Calculated properties

With r²SCAN on r²SCAN+rVV10 geometries, we obtain for 2H-WSe2 (P63/mmc) with a substitutional Fe_W density of 6.7×10²⁰ cm⁻³ (4.17% of the W sublattice) (bulk layered structure, periodic neutral dopants, host r2SCAN+rVV10 lattice, Wyckoff site symmetry -6m2, SOC off) (remark: not checked against measurements; another form is close in energy, and other methods may prefer it; the valence band edge is ill-defined) a centroid of the lowest minority-spin Fe d-derived conduction-band level above the VBM of 1.36 eV, an onset of the lowest minority-spin Fe d-derived states in the conduction band above the VBM of 1.17 eV, an upper band edge of the lowest minority-channel Fe d state in the conduction band relative to the VBM of 1.57 eV, an occupation of the lowest Fe d level in the conduction band in the minority-spin channel of 0.0 % and a Fe weight of the lowest minority-spin Fe d level in the conduction band of 50 %.